Simulation summary

When C23H27BrO4 in P1 is calculated with r²SCAN+rVV10 shifted to the HSE06 gap, the refractive index (589 nm, 59° from c) is 1.59, the refractive index (589 nm, 48° from c) is 1.71 and the RI at 589 nm (vibration direction 30° from b) is 1.81. When the barium calcium protactinium oxide BaCaPa2O7 in I-4m2 is calculated with r²SCAN shifted to the HSE06 gap, the refractive index at 589 nm (E ⊥ c) is 1.92 and the c-axis refractive index at 589 nm is 1.96. When the vanadium oxide VO2 in Pca21 is calculated with r²SCAN+U shifted to the HSE06 gap, the n (E ∥ a, λ = 589 nm) is 3.13, the refractive index at 589 nm for light polarized along b is 3.84 and the c-axis refractive index at 589 nm is 3.45. Experiment gives VO2 (P21/c) a refractive index of 2.51 (at 630 nm). We ran r²SCAN+rVV10 shifted to the HSE06 gap on the rubidium silver gold iodide Rb2AgAu3I8 in C2/c and found that its refractive index at 589 nm in a direction 27° from the a axis is 1.86, its refractive index at 589 nm for light polarized along b is 2.30 and its refractive index (589 nm, 15° from c) is 2.15. We ran r²SCAN shifted to the HSE06 gap on the potassium lithium protactinium sulfide KLi3Pa2S6 in C2/m and found that its refractive index (589 nm, 34° from c) is 2.21, its refractive index at 589 nm in a direction 43° from the a axis is 2.63 and its refractive index at 589 nm for light polarized along b is 3.09. When TaK3Po3Se in R3m is calculated with r²SCAN+rVV10 shifted to the HSE06 gap, the refractive index at 589 nm (E ⊥ c) is 3.25 and the c-axis refractive index at 589 nm is 2.75. We ran r²SCAN shifted to the HSE06 gap on BiYSiO5 in Pbca and found that its n (E ∥ a, λ = 589 nm) is 2.02, its refractive index at 589 nm for light polarized along b is 2.01 and its c-axis refractive index at 589 nm is 2.01. We ran r²SCAN shifted to the HSE06 gap on the sodium scandium titanium sulfide Na3Sc3TiS8 in R-3m and found that its refractive index at 589 nm (E ⊥ c) is 3.17 and its c-axis refractive index at 589 nm is 2.48.